First-principles data

K<sub>2</sub>WO<sub>3</sub>S in C2/m, No. 12 by r2SCAN => average net Bader charge per K atom 0.87 e, average net Bader charge per W atom 2.66 e, average net Bader charge per O atom -1.11 e, average net Bader charge per S atom -1.06 e
MnCmTeO<sub>6</sub> in C2/c, No. 15 by r²SCAN+U => n-type DOS effective mass 3.8 mₑ, effective density of states in the conduction band at 300 K 1.8e+20 per cm³, separation between the lowest conduction band and the next one of the same spin 0.05 eV, hole effective mass m<sub>h</sub>* 7.0 mₑ, hole density-of-states effective mass 5.8 mₑ, effective density of states in the valence band at 300 K 3.5e+20 per cm³
RbAcVS<sub>4</sub> in P2<sub>1</sub>/m, No. 11 by r²SCAN+rVV10 => Rb 4p electron count per atom (filled states) 6.0, centre of gravity of the occupied Rb 4p states with respect to the top of the valence band -11.30 eV, Ac 6d electron count per atom (filled states) 1.8, Ac 5f electron count per atom (filled states) 0.4, centre of gravity of the occupied Ac 5f states with respect to the top of the valence band -3.07 eV, V 3d electron count per atom (filled states) 3.7
Ni<sub>3</sub>Ir<sub>13</sub> in Amm2, No. 38 by r2SCAN => magnetic moment 0.00 μ_B/atom